First-principles data

At the PBE level, BaNi₂In₉ (space group P6/mmm) shows a magnetization M of 0.00 Bohr magnetons per atom.
At the PBE level, TiNiAl2 (space group I4/mmm) (+1.5% uniaxial strain along [001]) shows an average volume per atom of 14.2 Å3/atom.
At the SevenNet-l3i5 (machine-learned potential) level, rhombohedral BiFeO3 (space group R3c) (+2.25% biaxial strain in the (0001) plane, other dimensions held) shows an elastic strain energy of 11.86 meV/atom and a ⟨σ∥⟩ (tension positive) of 6.230 GPa.
At the PBE level, Cu₂Al₃ (space group P3̄m1) (remark: without LO-TO splitting) shows a highest phonon wavenumber at q = 0 (without LO–TO splitting) of 340 1/cm.
At the LDA level, a sheet of CoCrCl6 (+4% uniaxial strain along a shortest lattice vector) shows a magnetization M of 0.38 Bohr magnetons per atom.
According to LDA, As2SeTe2 (space group C2/m) has an E_form of 0.02 eV/atom.
According to PBEsol, GaAlAsSb (space group P3m1) (remark: doubtful: the gap is so narrow that the bands may be inverted) has a conduction-band effective mass of 0.11 m₀.
At the PBEsol level, manganese (space group Fm3̄m) shows an elastic modulus C44 of 193.8 GPa.
According to r²SCAN+rVV10, tantalum nitride (space group P6₃mc) has a density of electronic states g(E) within roughly 0.2 eV on either side of the Fermi level of 0.182 states/eV per atom.
At the revPBE level, Fe₂SeTe (space group P4/nmm) (ε_[110] = +3%, uniaxial) shows a density of electronic states g(E) within roughly 0.2 eV on either side of the Fermi level of 0.758 states/eV per atom, a degree of spin polarisation around EF of 20.88 % and a largest single-site spin moment (m_max) of 2.088 μB.
According to vdW-DF2, Cd₂SSe (space group R3m) (+1.8% shear deformation between [112̄0] and [0001]) (remark: doubtful: the gap is so narrow that the bands may be inverted) has a directional harmonic mean hole mass ⟨1/mh*⟩⁻¹ of 0.123 m₀.
At the SevenNet-l3i5 (machine-learned potential) level, WRu2Al (space group P4/mmm) (remark: doubtful: it relaxed to a cell whose proportions differ from the given one's by over 8%) shows an average volume per atom of 14.4 Å3/atom.